Simulation summary

compound & symmetry & method & unscreened intraband plasma energy [eV] & unscreened plasma energy (minimum over polarisation directions) [eV] & plasmonic quality factor −ε$_1$/ε$_2$ at 633 nm & fraction of incident sunlight absorbed by an opaque specimen [%] & daylight transmittance of a 10 nm film [%] & spectral extent of optical hyperbolicity [eV] \\
\hline
Rh3Ir4Pt2 & C2/m & r2SCAN meta-GGA & 6.81 & 6.27 & 0.84 & 19 & 10 & 0.00 \\